crystal, space group, system, functional, remark, result
Rb₂SrPbBr₆ (rubidium strontium lead bromide), P2₁/c, "under uniaxial strain of -3.6% in the [100] direction, other dimensions fixed", DFT (PBE), -, "reciprocal of the direction-averaged inverse hole effective mass 0.501 m0; energy difference ΔE with respect to the unstrained lattice 4.907 meV/atom; σ (uniaxial, tension positive) -1.068 GPa"
CaZn₃O₄ (calcium zinc oxide), I4̄2m, "under uniaxial strain of +1% in the [100] direction, other dimensions fixed", DFT (LDA), -, "reciprocal of the direction-averaged inverse hole effective mass 1.058 m0; energy difference ΔE with respect to the unstrained lattice 0.680 meV/atom; σ (uniaxial, tension positive) 1.717 GPa"
Y₂Sc₂AlN₅ (yttrium scandium aluminum nitride), I4/mmm, -, DFT (PBE), doubtful: the gap is so narrow that the bands may be inverted, reciprocal of the direction-averaged inverse hole effective mass 0.365 m0
Cu2InGaO4, P-3m1, -, PBE+U, doubtful, reciprocal of the direction-averaged inverse hole effective mass 2.309 m0
emplectite (CuBiS₂), -, +3.6% (001) biaxial strain, DFT (PBE), doubtful: the gap is so narrow that the bands may be inverted, reciprocal of the direction-averaged inverse hole effective mass 1.856 m0
ordered W₀.₅Mo₀.₅Te₂, P6̄m2, -, DFT (LDA), doubtful, reciprocal of the direction-averaged inverse hole effective mass 1.426 m0
B₃NP₂, Imm2, "+3% equibiaxial strain in (100), other strain components zero", GLLB-SC, -, reciprocal of the direction-averaged inverse hole effective mass 0.303 m0
WSTe, R3m, -, DFT (LDA), -, reciprocal of the direction-averaged inverse hole effective mass 0.828 m0